Computed values

crystal  space group  system  functional  remark  result  observed
CrFeYSi₂  I-4m2, #119  (100) facet, 7.7 Å film  DFT (LDA)  -  work function φ 4.44 eV  -
GeBiSbTe₄  Pm, #6  ultrathin sheet, 2 layers  hybrid DFT (HSE06)  -  computed bandgap 0.00 eV  bulk GeBiSbTe4 (trigonal, R-3m): band gap = 0.2 eV
Pd₄Ti₃  R-3, #148  neutral Ti-on-Pd antisite defect (Ti_Pd) (14-fold site), 28-atom cell  DFT-PBEsol  -  average DOS within approximately ±0.4 eV of the Fermi level 1.147 states/eV per atom  -
Nb3W9S16Cl2Te6  Cm  far pair  HSE06+D3(BJ)  doubtful: it includes the strain energy of another functional's geometry  pairwise interaction energy ΔE_int (positive = repulsive) -0.804 eV  -
ZnCa₃O  R-3m, #166  Al replacing Zn (Al_Zn), 1 in 7  r2SCAN+rVV10  -  substitutional energy -0.40 eV  -
YGe  I41/amd  (001) surface, 5.3 Å film  hybrid DFT (HSE06)  -  computed bandgap 0.00 eV  bulk YGe (Cmcm): band gap = 0 eV (metallic, no gap)
Nb₂LaO₆  C2/m, #12  (110) facet, 3.7 Å film  DFT (r2SCAN)  -  average nearest-neighbour interatomic distance 1.932 Å; slab thickness between the outermost nuclei 2.379 Å; shortest nearest-neighbor distance 1.842 Å  -
SnZnAsSb  Cc, #9  Pb replacing Sn (Pb_Sn), 1 in 8  hybrid DFT (HSE06)  -  substitutional energy 0.54 eV  -
Sr2CuSi2O7  P-421m  N substituting for O (site 1 of 3), 3.57% N  TPSSh  doubtful  computed maximum bandgap in the neighbourhood of the Fermi energy 2.116 eV  -
Ta₂HfSi₂  P4/mbm, #127  -  MACE-MPA-0 (machine-learned potential)  -  formation enthalpy -0.62 eV atom⁻¹  -
Ba₂GeSe₄  P2₁/m, #11  Sn replacing Ge (Sn_Ge), 1 in 4  SOGGA  doubtful: it includes the strain energy of another functional's geometry  substitutional energy 0.10 eV  -
Ga₃NiPt₄Y₂  C222, #21  Cd replacing Ga (Cd_Ga) (8-fold site), 1 in 9  DFT-PBEsol  -  average DOS within approximately ±0.4 eV of the Fermi level 0.527 states/eV per atom  -